Mg2PdH4 (I4/mmm) / PBEsol (remark: doubtful: it relaxed to a cell whose proportions differ from the given one's by over 8%) / D(E) averaged from about 0.4 eV below to about 0.4 eV above E_F 0.108 states/eV per atom
WSi5C5N (P1), middle pair / r²SCAN-L / D(E) averaged from about 0.4 eV below to about 0.4 eV above E_F 0.425 states/eV per atom
Hf4NiSi (I422), Pt substituting for Ni, 1 in 4 / HISS (remark: doubtful: the average over energy may be far from the value at the Fermi level itself, and can even change the other way) / D(E) averaged from about 0.4 eV below to about 0.4 eV above E_F 0.704 states/eV per atom
TaWCN (P-6m2) / HSEsol / D(E) averaged from about 0.4 eV below to about 0.4 eV above E_F 0.118 states/eV per atom
Pt3Cu4Pb (P-1) / HISS / D(E) averaged from about 0.4 eV below to about 0.4 eV above E_F 0.213 states/eV per atom
triclinic Ta₃Re₃S₁₁Cl (P1̄), well-separated dopants / optB88-vdW / D(E) averaged from about 0.4 eV below to about 0.4 eV above E_F 0.277 states/eV per atom
tetragonal hafnium silicide Hf₂Si (I4/mcm), iridium-for-silicon substitution, 1 out of 8 / SG4 / D(E) averaged from about 0.4 eV below to about 0.4 eV above E_F 0.681 states/eV per atom
cubic Sc-Ta-Al compound ScTaAl₄ (F4̄3m) / PBEsol / D(E) averaged from about 0.4 eV below to about 0.4 eV above E_F 0.318 states/eV per atom